Simulation summary

[r2SCAN+SOC] CuBiSF2 in Cmcm, (110) surface, 11.0 Å film: calculated E_gap = 2.11 eV
[r2SCAN+D3(BJ)] Ta2NbWS8 in Pmm2, orthorhombic, neutral missing Ta atom (site 2 of 2), 24-atom host supercell: density of states within about 0.4 eV of the Fermi energy = 0.484 states/eV per atom
[HSE] Mg2Zn6SeSTe6 in Cm: calculated E_gap = 2.22 eV
[DFT-LDA] Ti2SiAsTe2, neutral As-on-Ti antisite in a sheet, 24-atom cell, from the pure elements (remark: doubtful: it includes the strain energy of another functional's geometry): formation energy E_f = 3.47 eV